1. InGaZnO4 (amorphous), O atom (neighbours Ga at 1.87 Å (which has 5 O), Zn at 1.92 Å (4 O), Zn at 1.96 Å (4 O); 2.66 Å from the defect) at an O vacancy holding two H (charge +1; as two H on metals; the missing O was bonded to 1 Ga and 2 Zn; nearest metals Zn at 1.7 Å, Zn at 2.6 Å, Ga at 3.5 Å, Zn at 3.5 Å and Zn at 3.5 Å): r2SCAN (remark: a learned potential made the glass; this form is never the stable one in HSE06) integrated s spin density within the atom's PAW sphere 0.004 electrons, p component of the local spin magnetization in the PAW sphere 0.069 electrons